First-principles data

With Meep, on r²SCAN, we obtain for W2ReC3 (P-62c) (remark: a lower bound) a wire-grid PER at 365 nm of 67.6 dB.

With time-dependent r²SCAN, we obtain for cobalt mononitride (F-43m) a TDDFT principal electron energy-loss peak position of 24.1 eV.

Calculations on Os3IrB4 (P-6m2) with time-dependent r²SCAN yield a TDDFT principal electron energy-loss peak position of 29.1 eV.

With DFT-r2SCAN, we obtain for sillenite Bi12GeO20(301) surface a γ_surf of 0.59 J m-2.